| Crystal | Case | Functional | Remark | Shift of the onset of the O K-edge absorption (relative to the same atom without the defect) [eV] | Shift of the centroid of the O K-edge absorption (relative to the same atom without the defect) [eV] |
|---|---|---|---|---|---|
| amorphous In2O3 | O atom (neighbours In at 2.08 Å (which has 5 O), In at 2.12 Å (3 O), In at 2.15 Å (6 O); 2.79 Å from the defect) at an O vacancy (charge 0; the missing O was bonded to 3 In; nearest metals In at 1.8 Å, In at 2.0 Å, In at 2.6 Å, In at 3.5 Å and In at 3.8 Å) | r²SCAN with half a core hole | such values missed their lab check; a learned potential made the glass; the structure isn't a minimum in HSE06 | -0.52 | 0.02 |
| amorphous indium gallium zinc oxide with an atomic ratio of In:Ga:Zn = 3:2:1 | O atom (neighbours Ga at 1.86 Å (which has 4 O), Ga at 1.94 Å (5 O), Zn at 2.05 Å (5 O), In at 2.36 Å (6 O); 2.26 Å from the defect) at an O vacancy (charge +2; the missing O was bonded to 1 In, 2 Ga and 1 Zn; nearest metals In at 2.3 Å, Ga at 2.3 Å, Ga at 2.4 Å, Zn at 2.9 Å and Ga at 3.0 Å) | r²SCAN with a full core hole | such values missed their lab check; a learned potential made the glass | -0.32 | -0.01 |
| amorphous indium gallium zinc oxide with an atomic ratio of In:Ga:Zn = 1:3:2 | O atom (neighbours Ga at 1.80 Å (which has 4 O), Ga at 1.86 Å (4 O), Zn at 2.05 Å (5 O); 3.01 Å from the defect) at an O vacancy (charge 0; the missing O was bonded to 1 In and 2 Ga; nearest metals Ga at 1.8 Å, In at 1.8 Å, Ga at 2.8 Å, Ga at 3.3 Å and Zn at 3.3 Å) | LAK with a full core hole on r²SCAN geometries | such values missed their lab check; a learned potential made the glass | -0.57 | 0.48 |
| amorphous indium gallium zinc oxide with an atomic ratio of In:Ga:Zn = 1:4:1 | O atom (of a hydroxyl; neighbours Ga at 1.93 Å (which has 4 O), Ga at 1.98 Å (5 O); H at 1.003 Å; 1.0 Å from the defect) at interstitial H (charge +1; as a hydroxyl; nearest metals Ga at 2.3 Å, Ga at 2.4 Å, Ga at 2.7 Å, Ga at 3.0 Å and Ga at 3.0 Å) | r²SCAN with half a core hole | such values missed their lab check; a learned potential made the glass | 1.65 | 1.19 |
| non-crystalline Ga₂O₃ | O atom (neighbours Ga at 1.88 Å (which has 4 O), Ga at 1.90 Å (4 O), Ga at 1.94 Å (4 O); 2.56 Å from the defect) at an O vacancy (charge 0; the missing O was bonded to 3 Ga; nearest metals Ga at 1.4 Å, Ga at 1.8 Å, Ga at 2.2 Å, Ga at 2.8 Å and Ga at 3.0 Å) | r²SCAN with a full core hole | such values missed their lab check; a learned potential made the glass | -0.23 | -0.13 |
| amorphous InGaZnO4 (cooled at 270 K/ps) | O atom (neighbours Ga at 1.98 Å (which has 5 O), In at 2.07 Å (4 O), In at 2.08 Å (5 O); 3.18 Å from the defect) at an O vacancy (charge +2; the missing O was bonded to 2 In, 1 Ga and 1 Zn; nearest metals In at 2.3 Å, Zn at 2.5 Å, In at 3.0 Å, Ga at 3.3 Å and Ga at 3.4 Å) | r²SCAN with a full core hole | such values missed their lab check; a learned potential made the glass; includes a lasting rearrangement of the glass | -0.56 | 0.17 |
| amorphous indium gallium zinc oxide with an atomic ratio of In:Ga:Zn = 2:3:1 | O atom (of a hydroxyl; neighbours Ga at 1.91 Å (which has 4 O), In at 2.25 Å (5 O), Zn at 2.45 Å (5 O); H at 0.982 Å; 0.98 Å from the defect) at interstitial H (charge +1; as a hydroxyl; nearest metals Ga at 2.5 Å, In at 2.7 Å, In at 2.9 Å, Zn at 3.1 Å and Ga at 3.1 Å) | r²SCAN with half a core hole | such values missed their lab check; a learned potential made the glass | 2.34 | 1.48 |
| amorphous In-Zn-O with In:Zn = 2:1 | O atom (of a hydroxyl; neighbours In at 2.13 Å (which has 5 O), Zn at 2.25 Å (4 O), In at 2.28 Å (6 O); H at 1.018 Å; 1.02 Å from the defect) at interstitial H (charge +1; as a hydroxyl; nearest metals In at 2.5 Å, In at 2.6 Å, Zn at 2.7 Å, In at 2.8 Å and Zn at 2.9 Å) | r²SCAN with a full core hole | such values missed their lab check; a learned potential made the glass | 1.86 | 1.24 |